Computed values

intermetallic VW<sub>2</sub> (space group #139) was studied in LDA, where its atomic volume equals 14.5 Å^3/atom. ordered MgS<sub>0.5</sub>Se<sub>0.5</sub> (space group #31) was studied in PBEsol, where its atomic volume equals 24.3 Å^3/atom.